Computed values

r2SCAN+rVV10 predicts that the NbRu(101)/BaZnOS(110) interface (remark: this method failed a lab check: work of separation) has a work of separation of 2.52 J/m².

r2SCAN+rVV10 predicts that the V$_2$AlC(0001)/Bi$_2$Ti$_4$O$_{11}$(201) interface (remark: this method failed a lab check: work of separation) has a work of separation of 2.78 J/m².

r2SCAN+rVV10 predicts that the La$_2$Zr$_2$O$_7$(110)/InNbO$_4$(110) interface has a work of separation of 1.58 J/m², a shortest distance across of 2.09 Å and an interface dipole of -1.14 eV.

r2SCAN+rVV10 gives the ThNi$_2$(10$\bar{1}$1)/InI(111) interface (remark: this method failed a lab check: work of separation) a work of separation of 1.30 J/m².

r2SCAN+rVV10 predicts that Fm-3m ZrO2(110) on Pnma BaI2(100) has a work of separation of 0.39 J/m², a shortest distance across of 3.07 Å and an interface dipole of 0.19 eV.

r2SCAN+rVV10 predicts that the NiGe(001)/BaO(100) interface (remark: this method failed a lab check: work of separation) has a work of separation of 0.97 J/m².

r2SCAN+rVV10 predicts that the BaMg$_2$P$_2$(0001)/NdNbO$_4$(010) interface has a work of separation of 0.82 J/m², a shortest distance across of 1.99 Å and an interface dipole of 0.46 eV.

r2SCAN+rVV10 predicts that P4/nmm Ta2Se(001) on I222 Ag2BaSnS4(001) (remark: this method failed a lab check: work of separation) has a work of separation of 0.31 J/m².

r2SCAN+rVV10 predicts that the Zr$_5$Te$_4$(110)/GdGaO$_3$(001) interface (remark: this method failed a lab check: work of separation) has a work of separation of 1.29 J/m².

r2SCAN+rVV10 gives the V(100)/HoS(100) interface a work of separation of 1.95 J/m², a shortest distance across of 2.36 Å and a contact potential of 1.42 eV.

r2SCAN+rVV10 gives P63/mmc BaAgSb(10-10) on P2/c NiWO4(010) a work of separation of 0.54 J/m², a shortest distance across of 2.38 Å and an interface dipole of -0.66 eV.

r2SCAN+rVV10 gives the SrPd$_2$(100)/YP(100) interface a work of separation of 1.82 J/m², a shortest distance across of 2.67 Å and a contact potential of -0.16 eV.

r2SCAN+rVV10 predicts that the hexagonal C(0001)/CuInO$_2$(01$\bar{1}$2) interface (remark: this method failed a lab check: work of separation) has a work of separation of 0.39 J/m².

r2SCAN+rVV10 predicts that F-43m ZnS(110) on C2/c V2Se9(110) has a work of separation of 0.34 J/m², a shortest distance across of 2.41 Å and an interface dipole of 0.41 eV.

r2SCAN+rVV10 gives CuZn(110) on Ga2O3(010) (β-gallia structure) (remark: this method failed a lab check: a work of adhesion's change between two substrates) a work of separation of 1.78 J/m², a work of adhesion (at most twice the metal's surface energy) of 1.78 J/m² and a contact angle of 84 degrees.

r2SCAN+rVV10 gives Pm-3m YMg(100) on P4/nmm ZrS(001) a work of separation of 1.52 J/m², a shortest distance across of 2.62 Å and a contact potential of -0.24 eV.

r2SCAN+rVV10 predicts that Ba(110)/LaAlO$_3$(10$\bar{1}$0) (remark: this method failed a lab check: a work of adhesion's change between two substrates) has a work of separation of 1.00 J/m², a work of adhesion (at most twice the metal's surface energy) of 0.80 J/m² and a contact angle of 0 degrees.

r2SCAN+rVV10 predicts that the V$_3$Sn(110)/Fe(110) interface has a work of separation of 5.58 J/m², a shortest distance across of 2.26 Å and a contact potential of -1.19 eV.

r2SCAN+rVV10 gives the TaSi$_2$(10$\bar{1}$0)/Li$_2$ZrF$_6$(10$\bar{1}$1) interface (remark: this method failed a lab check: work of separation) a work of separation of 0.75 J/m².

r2SCAN+rVV10 gives the CoGa(110)/K$_2$Se(110) interface (remark: this method failed a lab check: work of separation) a work of separation of 0.73 J/m².

r2SCAN+rVV10 predicts that the KLuS$_2$(10$\bar{1}$4)/GaAs(110) interface has a work of separation of 0.55 J/m², a shortest distance across of 2.42 Å and an interface dipole of -1.29 eV.

r2SCAN+rVV10 predicts that Y(0001) on Ti-ended Ti5Si3(0001) (Mn5Si3 structure) has a work of separation of 2.67 J/m², a work of adhesion (at most twice the metal's surface energy) of 2.42 J/m², a contact angle of 0 degrees and a spacing of 1.81 Å.

r2SCAN+rVV10 gives the RbCaF$_3$(100)/In$_4$Te$_3$(010) interface a work of separation of 0.26 J/m², a shortest distance across of 2.70 Å and an interface dipole of -1.53 eV.

r2SCAN+rVV10 gives the Ti$_2$AlN(0001)/LaOS(111) interface (remark: this method failed a lab check: work of separation) a work of separation of 1.59 J/m².

r2SCAN+rVV10 gives the PbS(110)/Lu$_2$O$_3$(110) interface a work of separation of 0.82 J/m², a shortest distance across of 2.27 Å and an interface dipole of 0.96 eV.

r2SCAN+rVV10 predicts that the InAs(100)/monoclinic Ga$_2$O$_3$(100) interface has a work of separation of 0.61 J/m², a shortest distance across of 2.28 Å and an interface dipole of -0.11 eV.

r2SCAN+rVV10 gives the CuMnAs(001)/Ga$_2$AsP(100) [zincblende (110)] interface (remark: this method failed a lab check: work of separation) a work of separation of 2.09 J/m².

r2SCAN+rVV10 gives the ZnSiAs$_2$(110)/RbHgF$_3$(110) interface a work of separation of 1.57 J/m², a shortest distance across of 1.63 Å and an interface dipole of 0.14 eV.

r2SCAN+rVV10 gives Fd-3m Co3O4(100) on Pm-3m BaZrO3(100) a work of separation of 2.19 J/m², a shortest distance across of 1.80 Å and an interface dipole of 0.27 eV.

r2SCAN+rVV10 gives I4/mcm W2B(101) on F-43m ZnTe(110) (remark: this method failed a lab check: work of separation) a work of separation of 1.99 J/m².

r2SCAN+rVV10 predicts that Pm-3m TaIr3(100) on P4/nmm SnO(001) (remark: this method failed a lab check: work of separation) has a work of separation of 2.40 J/m².

r2SCAN+rVV10 predicts that Ama2 Sr2SnS4(010) on Pnma Sb2Se3(100) has a work of separation of 0.34 J/m², a shortest distance across of 2.99 Å and an interface dipole of -0.39 eV.